crystal  system  method  remark  result
CH2OH* on Mo(321)  -  rev-vdW-DF2  -  shortest interfacial C–Mo bond, adsorbate C to surface Mo 2.35 Å; shortest interfacial O–Mo bond, adsorbate O to surface Mo 2.18 Å; longest C-H bond length in the adsorbate 1.11 Å; C–O bond distance in the adsorbate 1.48 Å; O–H bond distance in the adsorbate 0.99 Å
acetic acid adsorbed on bare β-Mo2N(001)  coverage 0.69 per nm², intact  r2SCAN+rVV10  the surface is metastable, as it has a lower form  closest bonding distance of adsorbate C to surface Mo 2.27 Å; closest bonding distance of adsorbate O to surface Mo 2.18 Å; largest change in C-O bond length on adsorption 0.203 Å; largest adsorption-induced change in C-C bond length 0.017 Å; largest change in C-H bond length on adsorption 0.008 Å
Cp adsorbed on Si-terminated Mo3Si(110)  -  rev-vdW-DF2  -  shortest interfacial C–Mo bond, adsorbate C to surface Mo 2.64 Å; shortest interfacial C–Si bond, adsorbate C to surface Si 2.02 Å; longest C-C bond length in the adsorbate 1.48 Å